DFT results

r2SCAN gives Li6Mg4O7 (space group R-3m) a shear modulus of elasticity of 99.5 GPa. r2SCAN gives Ir2Zn3Sn (space group Cmcm) a shear modulus of elasticity of 53 GPa and an E of 134 GPa. r2SCAN predicts that SiPN3 (space group C2/m) has a shear modulus of elasticity of 237.3 GPa and an E of 560 GPa. r2SCAN predicts that α-ZrSi (space group Pnma) has a shear modulus of elasticity of 99 GPa and an E of 244 GPa. r2SCAN gives WB3P5 (space group P63mc) a shear modulus of elasticity of 142.7 GPa and an E of 332 GPa. r2SCAN predicts that Zr3Te (space group I-4) has a shear modulus of elasticity of 42 GPa and an E of 113 GPa. r2SCAN predicts that ZrTa2V6 (space group I41/amd) has a shear modulus of elasticity of 21 GPa and an E of 61 GPa. r2SCAN predicts that TaNbCN (space group R3m) has a shear modulus of elasticity of 174.7 GPa and an E of 442 GPa. r2SCAN predicts that WBeB (space group P4/nmm) has a shear modulus of elasticity of 213 GPa and an E of 507 GPa. r2SCAN+rVV10 gives K2Sr(CO3)2 (space group R-3m) a shear modulus of elasticity of 21 GPa and an E of 55 GPa. r2SCAN+U gives CrTc3O6 (space group P1) a shear modulus of elasticity of 100 GPa and an E of 262 GPa. r2SCAN predicts that lithium iron nitride (space group Ibam) has a shear modulus of elasticity of 75 GPa and an E of 179 GPa. r2SCAN gives LaRhTe (space group F-43m) a shear modulus of elasticity of 33 GPa and an E of 89 GPa. PBE predicts that LiCuS (space group F-43m) has a shear modulus of elasticity of 40 GPa and an E of 101 GPa. r2SCAN predicts that GdAuSi (space group P-6m2) has a shear modulus of elasticity of 50 GPa and an E of 130 GPa. r2SCAN+rVV10 gives Sr3C6Se2Cl2 (space group P-3m1) a shear modulus of elasticity of 27.1 GPa and an E of 69.9 GPa. r2SCAN gives lithium beryllium silicate (space group Pmn21) a shear modulus of elasticity of 65.8 GPa and an E of 167 GPa. r2SCAN predicts that GdRhBi (space group P63mc) has a shear modulus of elasticity of 28 GPa and an E of 77 GPa. r2SCAN gives GdB2C2 (space group P4/mbm) a shear modulus of elasticity of 131.1 GPa and an E of 317 GPa.